formula	symmetry	case	functional	average phonon thermal conductivity at 300 K from Boltzmann transport with an ML potential [W/m-K]	phonon thermal conductivity in the direction of highest conductivity at 300 K from Boltzmann transport calculations with an ML potential [W/m-K]	Boltzmann-transport lattice thermal conductivity κl along the poorest-conducting direction at 300 K from a machine-learned force field [W/m-K]	anisotropy factor κ_lat(max)/κ_lat(min) at T = 300 K from the BTE with MLIP force constants	isotopically pure mean κL at 300 K (MLIP, BTE) [W/m-K]	mean ratio of phonon linewidth to phonon frequency at 300 K from the Boltzmann equation with MLIP force constants [%]
SrNiCo2O6	P-31m	temperature: 300	Boltzmann equation in PET-OMat (on a structure that the potential relaxed and DFT didn't)	14.50	19.30	4.80	4.01	14.60	1.0